Calculated properties

* Pu2O3 (Ia-3): r2SCAN elastic constant (C11) 173 GPa, elastic constant (C12) 101 GPa, elastic constant (C44) 52.1 GPa
* B2CaMnO6 (R-3, rhombohedral): r2SCAN+U elastic constant (C15) -19.7 GPa
* Cl4FTa (I-4, tetragonal): r2SCAN+rVV10 elastic constant (C11) 20.6 GPa, elastic constant (C12) 6.2 GPa, elastic constant (C13) 6.9 GPa, elastic constant (C33) 18.0 GPa, elastic constant (C44) 5.9 GPa, elastic constant (C66) 8.8 GPa
* MnTa3 (P4/mmm, tetragonal): r2SCAN elastic constant (C11) 346 GPa, elastic constant (C12) 179 GPa, elastic constant (C13) 165 GPa, elastic constant (C33) 290 GPa, elastic constant (C44) 96.0 GPa, elastic constant (C66) 73.9 GPa
* CrNi2Te3 (P21/m, monoclinic): r2SCAN+rVV10 elastic constant (C46) 9.9 GPa
* C34H32N4O8Zn2 (P-1): r2SCAN+rVV10 elastic constant (C24) 3.7 GPa, elastic constant (C25) -0.2 GPa, elastic constant (C26) -0.7 GPa, elastic constant (C34) 1.8 GPa, elastic constant (C35) 7.4 GPa, elastic constant (C36) 3.6 GPa
* Ag2Yb3 (P4/mbm, tetragonal): r2SCAN elastic constant (C11) 64.5 GPa, elastic constant (C12) 29.8 GPa, elastic constant (C13) 37.2 GPa, elastic constant (C33) 50.4 GPa, elastic constant (C44) 26.8 GPa, elastic constant (C66) 19.3 GPa
* Al4Co2Sc5 (Pbam, orthorhombic): r2SCAN elastic constant (C44) 69.5 GPa, elastic constant (C55) 78.1 GPa, elastic constant (C66) 61.8 GPa
* ScRh2Sn2 (Pmmn): r2SCAN elastic constant (C11) 209 GPa, elastic constant (C12) 94.9 GPa, elastic constant (C13) 111 GPa, elastic constant (C22) 203 GPa, elastic constant (C23) 78.5 GPa, elastic constant (C33) 201 GPa
* Cu3AlS4 (I-42m): r2SCAN elastic constant (C11) 102 GPa, elastic constant (C12) 84.2 GPa, elastic constant (C13) 77.6 GPa, elastic constant (C33) 116 GPa, elastic constant (C44) 37.7 GPa, elastic constant (C66) 38.4 GPa
* Sn2Te5 (C2/m, monoclinic): r2SCAN+rVV10 elastic constant (C11) 39.1 GPa, elastic constant (C12) 9.8 GPa, elastic constant (C13) 12.4 GPa, elastic constant (C22) 55.0 GPa, elastic constant (C23) 13.9 GPa, elastic constant (C33) 25.7 GPa
* C12H12FeO6 (P21/c, monoclinic): r2SCAN+rVV10 elastic constant (C11) 134 GPa, elastic constant (C12) 36.5 GPa, elastic constant (C13) 37.8 GPa, elastic constant (C22) 39.1 GPa, elastic constant (C23) 25.6 GPa, elastic constant (C33) 39.2 GPa
* AlAuTe (C2/m, monoclinic): r2SCAN+rVV10 elastic constant (C46) 23.2 GPa
* Ag2Ca6Zn (Fmmm, orthorhombic): r2SCAN elastic constant (C11) 47.5 GPa, elastic constant (C12) 18.1 GPa, elastic constant (C13) 19.4 GPa, elastic constant (C22) 41.7 GPa, elastic constant (C23) 18.1 GPa, elastic constant (C33) 47.3 GPa
* Cu2InSe2S (Cc): r2SCAN elastic constant (C46) -8.0 GPa
* GaHfZr (Fmmm, orthorhombic): r2SCAN elastic constant (C44) 48.4 GPa, elastic constant (C55) 93.7 GPa, elastic constant (C66) 86.9 GPa
* C14H8N2O6U (P-1, triclinic): r2SCAN+rVV10 elastic constant (C45) -32.5 GPa, elastic constant (C46) -22.1 GPa, elastic constant (C56) 16.6 GPa
* Ni3Cu4Zn (C2/m): r2SCAN elastic constant (C44) 76.7 GPa, elastic constant (C55) 51.6 GPa, elastic constant (C66) 69.4 GPa, elastic constant (C15) 5.6 GPa, elastic constant (C25) -33.3 GPa, elastic constant (C35) 27.0 GPa
* Rh2Pt3Cu (P4/mmm): r2SCAN elastic constant (C11) 400 GPa, elastic constant (C12) 155 GPa, elastic constant (C13) 196 GPa, elastic constant (C33) 311 GPa, elastic constant (C44) 121 GPa, elastic constant (C66) 83.5 GPa
* GaIrMnZn (F-43m, cubic): r2SCAN (remark: elastically unstable) elastic constant (C11) 156 GPa, elastic constant (C12) 172 GPa, elastic constant (C44) 117 GPa
* Ni2PtW (I-4m2, tetragonal): r2SCAN elastic constant (C11) 362 GPa, elastic constant (C12) 265 GPa, elastic constant (C13) 226 GPa, elastic constant (C33) 430 GPa, elastic constant (C44) 143 GPa, elastic constant (C66) 166 GPa
* CaF8Sb2 (C2/m, monoclinic): r2SCAN+rVV10 elastic constant (C11) 50.4 GPa, elastic constant (C12) 13.0 GPa, elastic constant (C13) 28.8 GPa, elastic constant (C22) 95.0 GPa, elastic constant (C23) 18.6 GPa, elastic constant (C33) 43.7 GPa
* Au3Ca2Sn2 (R-3m, rhombohedral): r2SCAN elastic constant (C11) 124 GPa, elastic constant (C12) 64.6 GPa, elastic constant (C13) 38.3 GPa, elastic constant (C33) 84.5 GPa, elastic constant (C44) 21.0 GPa, elastic constant (C14) -4.1 GPa
* CrLiO6Si2 pyroxene (C2/c, monoclinic): r2SCAN+U elastic constant (C46) -9.2 GPa